Simulation summary

We ran HSE06 on r2SCAN geometries on an O atom (bonded to 2 In and 1 Zn; 3.29 Å from the defect) at interstitial H (charge -1; as a hydroxyl; nearest metals Zn at 2.5 Å, In at 2.5 Å, In at 2.6 Å, Zn at 2.6 Å and In at 3.6 Å) in low-density a-InGaZnO4 (ρ = 5.24 g/cm³) (remark: such values missed their lab check; a learned potential made the glass; metals trap two of the electrons, and in HSE06 such forms are almost never as stable as charge +1; includes a lasting rearrangement of the glass) and found that its quadrupole coupling C_Q of ¹⁷O is 5.40 MHz.